rhombohedral In3VO6 in R3, double counting: following, bands: r2scan, kelvin: 600
functional: r²SCAN+DMFT at 600 K, paramagnetic
largest persistent on-site moment along one axis in the paramagnetic DMFT solution: 1.95 μB
maximum root-mean-square z component of the instantaneous local moment in DMFT: 2.13 μB

triclinic Li9V5Si2O16 in P-1, double counting: following, bands: r2scan, kelvin: 1200
functional: r²SCAN+DMFT at 1200 K, paramagnetic
largest persistent on-site moment along one axis in the paramagnetic DMFT solution: 1.91 μB
maximum root-mean-square z component of the instantaneous local moment in DMFT: 2.13 μB

monoclinic HfVO4 in P2/c, double counting: following, bands: r2scan, kelvin: 600
functional: r²SCAN+DMFT at 600 K, paramagnetic
largest persistent on-site moment along one axis in the paramagnetic DMFT solution: 0.98 μB
maximum root-mean-square z component of the instantaneous local moment in DMFT: 1.52 μB

cubic Rb2LiFeF6 in Fm-3m, double counting: following, bands: pbesol, kelvin: 600
functional: PBEsol+DMFT at 600 K, paramagnetic
largest persistent on-site moment along one axis in the paramagnetic DMFT solution: 4.82 μB
maximum root-mean-square z component of the instantaneous local moment in DMFT: 4.83 μB